Calculated properties

compound & space group & case & theory & remark & result \\
\hline
AlHg$_2$CuSe$_4$ & I-42m & - & r2SCAN+SOC & - & cell volume per atom 25.2 Å³/atom \\
SnIn$_2$BeAs$_2$P$_2$ & C2 & - & HISS+SOC & - & theoretical direct gap E$_g$,dir 1.667 eV \\
Mo2CuAl & P4/mmm & - & PET-OMat-S (machine-learned potential) & - & E$_f$ -0.01 eV/atom \\
TiHf$_2$S$_2$Se$_4$ & P3m1 & -4.5% biaxial strain in the (0001) plane & r2SCAN+D3(BJ) & - & strain perpendicular to the (0001) plane 1.924 % \\
AlGa$_2$P$_3$ & I-4m2 & - & r2SCAN & - & theoretical direct gap E$_g$,dir 2.083 eV \\
NiK$_2$F$_2$Br$_2$ & C2/m & - & PBEsol & - & shear modulus (VRH average) 12.54 GPa; aggregate Young's modulus Y (VRH) 32.36 GPa; largest atomic spin magnetic moment 1.487 μ_B; VRH Poisson's ratio 0.291; polycrystalline P-wave velocity 3.400 km s⁻¹; aggregate shear-wave velocity V$_S$ 1.847 km s⁻¹ \\
AlGa$_4$N$_3$As$_2$ & Imm2 & - & r2SCAN+D4 & doubtful: it includes the strain energy of another functional's geometry & E$_f$ -0.55 eV/atom \\
L12 Pt$_3$Mn & Pm-3m & - & PBEsol+DMFT & - & maximum long-time d-shell magnetic moment in the paramagnetic phase 3.959 μ_B; max. instantaneous d moment 4.066 μ_B \\
BAl2N3 & Cc & - & MS1 & - & cell volume per atom 8.8 Å³/atom \\
Sn$_2$Se & Cmcm & at 2 GPa & MS-PBEl & - & average DOS within approximately ±0.2 eV of the Fermi level 0.058 states/eV per atom \\
Zn$_3$RuY$_4$ & P4/mmm & on the lattice of Y4RuCu3 & r2SCAN-L & - & average DOS within approximately ±0.2 eV of the Fermi level 0.812 states/eV per atom \\
Cu$_2$PtNi & C2/m & - & PBEsol & - & net magnetic moment μ 0.04 μB/atom \\
RbScGeCl6 & P312 & - & BLYP & - & static k value 14.2 \\
1T-VSe$_2$ & P-3m1 & -1.6% biaxial strain in the (0001) plane & rVV10 & - & frequency of the lowest Γ-point optical mode (negative values denote imaginary frequencies) 137.3 cm^-1 \\
Ru$_5$TiSi$_4$ & P4/mmm & - & r2SCAN & - & cell parameter a 2.942 Å; lattice parameter c 14.73 Å; density 8.668 g/cc; average nearest-neighbour interatomic distance 2.531 Å \\
AuSeH & P-1 & - & HSE06+D3(BJ) & - & theoretical energy band gap 0.00 eV \\